Simulation summary

compound & functional & remark & Ea from the adsorbed reactant [eV] \\
\hline
the reaction CoHCl* → CoCl* + H* on Al/Co-terminated CoAl(110) & RPBE//rev-vdW-DF2 & the program warned about an electronic state & 0.01 \\
BHOC(CH3)(CHC(CH3)(O))(ads) → BOC(CH3)(CHC(CH3)(O))(ads) + H(ads) on Ru(0001) & r2SCAN+rVV10//rev-vdW-DF2 & the same calculation in rev-vdW-DF2 missed its lab check & 0.32 \\